According to DFT-r2SCAN, the W-O pair (W on Mo's site and interstitial O) in Mo [Im-3m] (108-site supercell, 4.85 Å apart, sharing 1 host neighbour, O beside 6 Mo) has a shortest O-Mo distance of 1.94 Å.